| Crystal | Symmetry | Case | Theory | Remark | Magnesium-25 quadrupole coupling constant eQV_zz/h [MHz] | Spin density integrated over the atom's Voronoi cell [electrons] |
|---|---|---|---|---|---|---|
| MgO | Fm-3m | Ga on Mg's site next to interstitial H, charge +1, spin 1/2, about C4v symmetry, nucleus: Mg with 6 O at 1.93 to 2.12 Å, 2.97 Å from the atom with the most spin | r²SCAN on HSE06 geometries | this charge is never the stable one | -6.96 | 0.012 |